Calculated properties

| formula | symmetry | method | result |
|---|---|---|---|
| ScBeB | P-6m2 | isotropic Eliashberg theory in PBEsol | superconducting temperature by isotropic Eliashberg theory 8.8 K |
| monoclinic Li2Si3B2O10 | No. 5 | hybrid DFT (HSE06) | calculated least direct gap 8.15 eV |